Computed values

| formula | symmetry | case | theory | remark | result |
|---|---|---|---|---|---|
| diffusion of the interstitial O in bulk tetragonal MoSi2 | - | - | r²SCAN | this method missed its lab check | migration activation energy 0.86 eV |
| tantalum (Ta) | Im-3m | Ir hopping between interstitial positions | PBEsol on r2SCAN geometries | not checked against measurements; activation energies built on it missed their lab check | E<sub>m</sub> (3D) 0.10 eV |
| rutile GeO2 | P42/mnm | Au migration by the interstitial mechanism, path: the lowest for long-range travel along one line, charge +1 | PBEsol | not checked against measurements | migration barrier E<sub>m</sub> 0.21 eV; activation volume for migration (positive when the barrier increases with pressure) -2.1 Å^3; rate of change of the diffusion barrier with equibiaxial tensile strain in the (001) plane -15 meV/%; (∂E<sub>m</sub>/∂ε)_min over orientations, uniaxial stress along [100], tension positive -12 meV/%; (∂E<sub>m</sub>/∂ε)_max over orientations, uniaxial stress along [100], tension positive 5 meV/% |
| Ru<sub>2</sub>Al<sub>3</sub> | I4/mmm | Cr diffusing by the vacancy mechanism, Al-site substitutional–vacancy pair, vacancy also on the Al site | RPBE on r2SCAN geometries | not checked against measurements; an upper bound; activation energies built on it missed their lab check | migration barrier within the (001) plane 0.77 eV; upper bound on the 3D migration barrier 3.41 eV; peak energy of the highest impurity–vacancy exchange step, measured from the most strongly bound impurity–vacancy pair 0.70 eV |